Computed values

a shorted capacitor of tetragonal (P4mm) KNbO3 (001) between VO2-ended SrVO3(001) electrodes, 17 cation planes thick, ending in KO, cubic perovskite SrVO3 strained to fit the film, abrupt single-domain model by r²SCAN+rVV10 (remark: not checked against measurements) => lower principal strain of the electrode to fit the film (positive if tensile) 3.9 %, higher principal strain of the electrode to fit the film (positive if tensile) 3.9 %
metal-ferroelectric-metal stack of (111)-oriented Pca2_1 ZrO2 and Mo(111) electrodes at zero bias, 6 cation planes thick, bcc Mo strained to fit the film, abrupt single-domain model, polarization counted from cubic fluorite by r²SCAN+rVV10 (remark: not checked against measurements) => lower principal strain of the electrode to fit the film (positive if tensile) -6.8 %, higher principal strain of the electrode to fit the film (positive if tensile) -4.3 %